Computed values

AM05 gives Hg$_{4}$Mg$_{8}$TeS$_{7}$Se$_{4}$ in P3m1 (remark: doubtful: it includes the strain energy of another functional's geometry) an energy of mixing from HgMg2S2Se and HgMg2Te2Se in the P3m1 structure of 2.936 meV/atom.